Calculated properties

When ordered Mo0.75W0.25S2 (No. 25) is calculated with GFN1-xTB (tight binding) (remark: doubtful: it relaxed to a cell whose proportions differ from the given one's by over 8%), the volume is 17.6 A^3/atom. We ran PBE on ordered Al0.5Ga0.5F3 (No. 148) (+2.25% biaxial strain in the (0001) plane, other dimensions held) (remark: without LO-TO splitting) and found that its maximum zone-center phonon frequency (no LO-TO splitting) is 653 cm-1. When GaP (P-6m2) (at 1.5 GPa) is calculated with rev-vdW-DF2, the N(E) within ~0.2 eV of EF is 0.108 states/eV per atom and the enthalpy relative to the P63/mmc phase is -35.32 meV/atom. We ran r²SCAN+D4 on CuAu-ordered Ga0.5Al0.5As (+3% uniaxial strain along [100], other dimensions held) and found that its directionally averaged hole effective mass (harmonic mean) is 0.189 m_e, its strain energy per atom is 8.844 meV/atom and its stress along the uniaxial loading direction (positive for tension) is 4.078 GPa.